Simulation summary

Within GGA-PBEsol, EuTiO3 (I4/mcm) is found to have an electronic density of states near the Fermi level (within about 0.4 eV) of 0.860 states/eV per atom, a spin polarization near the Fermi level of 70.55 % and a maximum site-projected spin moment of 6.453 Bohr magnetons.

Within r²SCAN, the point defect W_Ta (next to 6 C) in TaMoCN (No. 156) (1 in every 8 substituted) is found to have an electronic density of states near the Fermi level (within about 0.4 eV) of 0.310 states/eV per atom.

Within r2SCAN+D3(BJ), Sb substituting for Se (next to 3 Ti) in TiMoS2Se2 (P3m1) (1 in 8) is found to have an electronic density of states near the Fermi level (within about 0.4 eV) of 0.309 states/eV per atom.

Within GGA-PBEsol, SnSi₃C₂Ge₂ (No. 160) is found to have an electronic density of states near the Fermi level (within about 0.4 eV) of 0.142 states/eV per atom.

Within GGA-PBEsol, a neutral Mg vacancy (site 1 of 6) in MgAg (P3m1) (48-atom cell) (remark: doubtful) is found to have an electronic density of states near the Fermi level (within about 0.4 eV) of 0.294 states/eV per atom.

The point defect C_Si[0] in Ge₂SiC (No. 115) (32-atom simulation cell) was studied in GGA-PBEsol, where its electronic density of states near the Fermi level (within about 0.4 eV) equals 0.082 states/eV per atom.

Within r2SCAN+SOC, Hf₃Zr (No. 25) is found to have an electronic density of states near the Fermi level (within about 0.4 eV) of 0.827 states/eV per atom.

Within revTPSS, TiWAlSn₃ (No. 9) is found to have an electronic density of states near the Fermi level (within about 0.4 eV) of 0.565 states/eV per atom.

Within GGA-PBEsol, Hf3Zr2Sn (Pmm2) is found to have an electronic density of states near the Fermi level (within about 0.4 eV) of 0.942 states/eV per atom.

The point defect Li_Co in CoNiGe₂ (No. 26) (with 12.5% lithium) was studied in r2SCAN+rVV10, where its electronic density of states near the Fermi level (within about 0.4 eV) equals 0.343 states/eV per atom.

Within GGA-PBEsol, MgNi4O5 (R-3m) is found to have an electronic density of states near the Fermi level (within about 0.4 eV) of 0.608 states/eV per atom, a spin polarization near the Fermi level of -21.73 % and a maximum site-projected spin moment of 1.390 Bohr magnetons.

Within GGA-PBE, the point defect V_Ba[0] in BaPd₂As₂ (No. 10) (30-atom simulation cell) is found to have an electronic density of states near the Fermi level (within about 0.4 eV) of 0.520 states/eV per atom.

Within GGA-PBEsol, Ta3CN2 (Amm2) is found to have an electronic density of states near the Fermi level (within about 0.4 eV) of 0.229 states/eV per atom.

Within r2SCAN+rVV10, TaMo₂ReS₈ (No. 25) is found to have an electronic density of states near the Fermi level (within about 0.4 eV) of 0.358 states/eV per atom.

Within GGA-PBEsol, Sb substituting for Ge in Ti2SiGe (Pmmm) (12.5% Sb) is found to have an electronic density of states near the Fermi level (within about 0.4 eV) of 0.647 states/eV per atom.

TaMoN₂ (No. 174) was studied in r²SCAN, where its electronic density of states near the Fermi level (within about 0.4 eV) equals 0.498 states/eV per atom.

Within TPSS, the point defect Cs_Sr in SrAu₅ (No. 191) (with 16.7% cesium) is found to have an electronic density of states near the Fermi level (within about 0.4 eV) of 0.334 states/eV per atom.

The point defect Pb_Ti in osbornite (TiN) (1 in every 16 substituted) was studied in LAK, where its electronic density of states near the Fermi level (within about 0.4 eV) equals 0.368 states/eV per atom.

W₃MoGeSi₇ (No. 6) was studied in LAK, where its electronic density of states near the Fermi level (within about 0.4 eV) equals 0.096 states/eV per atom.

The point defect B_C (site 4 of 4) in Si₃C₂ (No. 160) (with 25% boron) was studied in PBE+D3(BJ), where its electronic density of states near the Fermi level (within about 0.4 eV) equals 0.215 states/eV per atom.

Within r2SCAN+SOC, the point defect Bi_Ta in Ti₂TaNbRu₄ (No. 123) (1 in every 4 substituted) (remark: doubtful) is found to have an electronic density of states near the Fermi level (within about 0.4 eV) of 0.709 states/eV per atom.

HfZrN₂ (No. 6) was studied in r²SCAN, where its electronic density of states near the Fermi level (within about 0.4 eV) equals 0.300 states/eV per atom.

Within DFT-LDA, a neutral Mo-on-Ta antisite (site 2 of 2) in Ta2TiMoS8 (Pmm2) (24-atom cell) is found to have an electronic density of states near the Fermi level (within about 0.4 eV) of 0.599 states/eV per atom.

Within r²SCAN, the point defect C_N (next to 3 Al and 1 In) in InAl₂N₂P (No. 156) (with 25% carbon) is found to have an electronic density of states near the Fermi level (within about 0.4 eV) of 0.186 states/eV per atom.

SnGe (No. 186) was studied in rSCAN, where its electronic density of states near the Fermi level (within about 0.4 eV) equals 0.045 states/eV per atom.

The point defect Ta_Ti in C54-TiSi₂ (1 in every 12 substituted) was studied in GGA-PBEsol, where its electronic density of states near the Fermi level (within about 0.4 eV) equals 0.340 states/eV per atom.

Within r²SCAN, the point defect Sn_Bi in BiRuO₃ (No. 161) (1 in every 6 substituted) (remark: doubtful) is found to have an electronic density of states near the Fermi level (within about 0.4 eV) of 0.522 states/eV per atom.

The point defect O_C in hexagonal WC (No. 187) (+0.5% biaxial strain in the (0001) plane, 1/18 doping) was studied in GGA-PBE, where its electronic density of states near the Fermi level (within about 0.4 eV) equals 0.111 states/eV per atom.

Within GGA-PBEsol, a neutral Ti-on-Nb antisite in TiNbCN (P4/mmm) (32-atom cell) is found to have an electronic density of states near the Fermi level (within about 0.4 eV) of 0.380 states/eV per atom.

The point defect Au_Pd in IrPdGe (No. 129) (1 in every 8 substituted) was studied in GGA-PBE, where its electronic density of states near the Fermi level (within about 0.4 eV) equals 0.607 states/eV per atom.

B2 TaW was studied in GGA-PBE, where its electronic density of states near the Fermi level (within about 0.4 eV) equals 0.729 states/eV per atom.

Within revPBE, the point defect B_C in Ti₂C (No. 12) (1 in every 12 substituted) is found to have an electronic density of states near the Fermi level (within about 0.4 eV) of 0.634 states/eV per atom.